Computed values

## YbAmO4 (R-3m, no. 166)
DFT-r2SCAN results
Im ε_inter at ħω = 0.5 eV: 11
Im ε_inter at ħω = 0.75 eV: 7.3
Im ε_inter at ħω = 1 eV: 10
Im ε_inter at ħω = 1.25 eV: 5.4
Im ε_inter at ħω = 1.5 eV: 4.4
Im ε_inter at ħω = 2 eV: 3.7

## TiPt (Pnma, no. 62)
DFT-r2SCAN results
Im ε_inter at ħω = 0.5 eV: 40
Im ε_inter at ħω = 0.75 eV: 25
Im ε_inter at ħω = 1 eV: 26
Im ε_inter at ħω = 1.25 eV: 28
Im ε_inter at ħω = 1.5 eV: 33
Im ε_inter at ħω = 2 eV: 22

## Y3PtAl3Ge2 (P-62m, no. 189)
DFT-r2SCAN results
Im ε_inter at ħω = 0.5 eV: 33
Im ε_inter at ħω = 0.75 eV: 8.8
Im ε_inter at ħω = 1 eV: 11
Im ε_inter at ħω = 1.25 eV: 16
Im ε_inter at ħω = 1.5 eV: 20
Im ε_inter at ħω = 2 eV: 21

## Mg2Ag4Ga5 (Immm, no. 71)
DFT-r2SCAN results
Im ε_inter at ħω = 0.5 eV: 87
Im ε_inter at ħω = 0.75 eV: 71
Im ε_inter at ħω = 1 eV: 63
Im ε_inter at ħω = 1.25 eV: 41
Im ε_inter at ħω = 1.5 eV: 35
Im ε_inter at ħω = 2 eV: 31

## Nb4Ru4Ir (I4/mmm, no. 139)
DFT-r2SCAN results
Im ε_inter at ħω = 0.5 eV: 100
Im ε_inter at ħω = 0.75 eV: 60
Im ε_inter at ħω = 1 eV: 38
Im ε_inter at ħω = 1.25 eV: 39
Im ε_inter at ħω = 1.5 eV: 46
Im ε_inter at ħω = 2 eV: 32

## TaVMo2B4 (Amm2, no. 38)
DFT-r2SCAN results
Im ε_inter at ħω = 0.5 eV: 56
Im ε_inter at ħω = 0.75 eV: 46
Im ε_inter at ħω = 1 eV: 32
Im ε_inter at ħω = 1.25 eV: 28
Im ε_inter at ħω = 1.5 eV: 27
Im ε_inter at ħω = 2 eV: 19

## V12Rh3Ir (Pmmm)
DFT-r2SCAN results
Im ε_inter at ħω = 0.5 eV: 87
Im ε_inter at ħω = 0.75 eV: 95
Im ε_inter at ħω = 1 eV: 53
Im ε_inter at ħω = 1.25 eV: 53
Im ε_inter at ħω = 1.5 eV: 61
Im ε_inter at ħω = 2 eV: 40

## BaLaRh2In4 (Amm2, no. 38)
DFT-r2SCAN results
Im ε_inter at ħω = 0.5 eV: 36
Im ε_inter at ħω = 0.75 eV: 30
Im ε_inter at ħω = 1 eV: 26
Im ε_inter at ħω = 1.25 eV: 22
Im ε_inter at ħω = 1.5 eV: 18
Im ε_inter at ħω = 2 eV: 19

## BaPt3GaSi (Cmcm, no. 63)
DFT-r2SCAN results
Im ε_inter at ħω = 3 eV: 14
Im ε_inter at ħω = 5 eV: 5.4

## Y2Ni4ZnSi3 (P-4m2, no. 115)
DFT-r2SCAN results
Im ε_inter at ħω = 0.5 eV: 87
Im ε_inter at ħω = 0.75 eV: 37
Im ε_inter at ħω = 1 eV: 25
Im ε_inter at ħω = 1.25 eV: 18
Im ε_inter at ħω = 1.5 eV: 14
Im ε_inter at ħω = 2 eV: 14

## ErRhSi (Pnma)
DFT-r2SCAN results
Im ε_inter at ħω = 0.5 eV: 36
Im ε_inter at ħω = 0.75 eV: 33
Im ε_inter at ħω = 1 eV: 32
Im ε_inter at ħω = 1.25 eV: 23
Im ε_inter at ħω = 1.5 eV: 18
Im ε_inter at ħω = 2 eV: 13

## Cu5ZnAl4 (P4/mmm, no. 123)
DFT-r2SCAN results
Im ε_inter at ħω = 3 eV: 14
Im ε_inter at ħω = 5 eV: 5.2